Compound; Space group; Case; Method; Remark; Result
SiF3 adsorbed on Pt(111); -; -; rev-vdW-DF2; -; "shortest adsorbate-to-substrate Si–Pt bond distance 2.28 angstrom; d_F–Si of the adsorbed species 1.60 angstrom"
β-Si3N4(0001) with 6.0 × 10¹⁴ OH/cm² and 6.0 × 10¹⁴ NH/cm²; -; etch step (*N)2(*NH)SiF + HF(g) → (*N)(*NH)SiF2 + *NH (HF breaking the Si-N back bond (to *N), with a neighbouring group of the surface as the proton's relay), 1.50 nm² surface cell; r²SCAN+rVV10; the surface is metastable, as it has a lower form; "new Si-F bond length in the product 1.59 angstrom; new O-H bond length in the product 0.96 angstrom; new N-H bond length in the product 1.01 angstrom"
Ta-terminated (0001) face of θ-TaN; -; ordered monolayer of the carboxylic acid C9H18O2 (R-COOH → RCOO* + ½ H2, R = octyl), 3.84 × 10¹⁴ molecules/cm², 2 per cell; rev-vdW-DF2; not checked against measurements; substrate workfunction (WF) before SAM deposition 5.29 eV
amorphous In-Ga-Zn oxide (In:Ga:Zn = 1:3:6); -; Zn atom (bonded to 4 O at 1.89 to 2.05 Å), defect-free, quenched sample 8; LAK on r²SCAN geometries; "such values missed their lab check; a learned potential made the glass; the sign means little, as η is near 1"; QCC C_Q for Zn-67 -18.4 MHz
gaseous NbF5(thf); -; name: pentafluoro(tetrahydrofuran)niobium; G0W0@ωB97X-D3(BJ)//ωB97X-D3(BJ); not checked against measurements; "binding energy of occupied level 7 counted down from the HOMO, degenerate levels counted once 14.9 eV; binding energy of occupied level 8 counted down from the HOMO, degenerate levels counted once 15.0 eV; binding energy of occupied level 9 counted down from the HOMO, degenerate levels counted once 15.4 eV; binding energy of occupied level 10 counted down from the HOMO, degenerate levels counted once 15.9 eV; binding energy of occupied level 11 counted down from the HOMO, degenerate levels counted once 16.0 eV; binding energy of occupied level 12 counted down from the HOMO, degenerate levels counted once 16.1 eV"
MoClF5 + HCl → MoCl2F4 + HF (gas-phase protonolysis); -; -; transition-state theory with Eckart tunneling on PW6B95-D3(BJ)//ωB97X-D3(BJ); the same calculation in ωB97M-V missed its lab check on rates; "base-10 logarithm of the limiting high-pressure rate constant k∞ in cm³ molecule⁻¹ s⁻¹ at 100 °C -26.0; base-10 logarithm of the limiting high-pressure rate constant k∞ in cm³ molecule⁻¹ s⁻¹ at 200 °C -23.3; base-10 logarithm of the limiting high-pressure rate constant k∞ in cm³ molecule⁻¹ s⁻¹ at 300 °C -21.5; base-10 logarithm of the limiting high-pressure rate constant k∞ in cm³ molecule⁻¹ s⁻¹ at 400 °C -20.3"
ordered AlSb0.125As0.875; F-43m, no. 216; Zn-on-Al substitution (Zn_Al), site 16e of an ordered alloy, neighbours 3×As and 1×Sb, ⟨d⟩ = 2.49 Å, all Δμ = 0 (elemental references); r²SCAN with HSE06 band edges; not checked against measurements; "defect formation energy at mid-gap 0.89 eV; favored charge state for the Fermi level at the gap center -1 e"
scandium trialuminide; Pm-3m, no. 221; Cu3Au-type (L1_2), tensile loading in the [221] direction, zero transverse and shear stresses; r2SCAN; -; "shortest Al–Al bond length at peak stress among bonds present in the unstrained crystal 2.82 angstrom; longest Al–Al bond length at peak stress (bonds as defined in the unstrained crystal) 3.41 angstrom; min. Al-Sc distance at max. stress (neighbors defined at zero strain) 2.82 angstrom; largest separation of initially neighbouring aluminum and scandium atoms at the highest stress reached 3.41 angstrom"
gaseous AlCl3(NH3); -; name: amminetrichloroaluminium; G0W0@ωB97X-D3(BJ)//ωB97X-D3(BJ); not checked against measurements; "binding energy of occupied level 8 counted down from the HOMO, degenerate levels counted once 19.6 eV; binding energy of occupied level 9 counted down from the HOMO, degenerate levels counted once 24.6 eV; binding energy of occupied level 10 counted down from the HOMO, degenerate levels counted once 30.8 eV"
O vacancy with added F near the interface of amorphous Al2O3 on SnO(001); -; 2.7 Å from interface 1 on the SnO side; r²SCAN+rVV10; "one site in one model; includes a wider rearrangement of the stack; a lower state of another sort isn't counted; not checked against measurements"; "binding energy of F relative to an interstitial F 5.5 Å into the SnO, EF at the VBM of SnO (positive = bound) 0.54 eV; energy gained by moving F from an interstitial site 5.5 Å into SnO to the bound site, EF at the gap centre of SnO 0.54 eV; F binding energy, interstitial reference 5.5 Å into the SnO (positive = bound), n-type limit with EF at the SnO CBM 0.54 eV"
porous low-k organosilicate glass (SiCOH) with two methyl groups per three Si atoms (simulated as Si27C18O45H54); -; reaction Si-O + H2S → Si-SH + H-O of one molecule with one Si-O bond, for one representative 1.61 Å Si–O bond, attacked Si coordinated by 4 O, leaving O by 2 Si, Si–O–Si angle 149°; r²SCAN on r²SCAN+rVV10 geometries; "not checked against measurements; the glass is a bond-switching model"; energy of the unreacted molecule adjacent to the bond vs. the isolated molecule and guest-free glass -0.20 eV
the reaction AlI2* + CuI* → AlI3* + Cu* on Al/Cu-terminated η2-CuAl(001) (axes b < c < a); -; -; rev-vdW-DF2; a lower path, on which other bonds change too, may exist; "dTS(Cu-I), breaking bond 3.55 angstrom; length of the forming Al-I bond in the transition state 3.45 angstrom; magnitude of the imaginary vibrational wavenumber at the saddle point, slab kept rigid 42 cm⁻¹; net Bader charge on the adsorbate in the activated complex -1.16 e; ZPE correction to Ea,fwd -0.01 eV"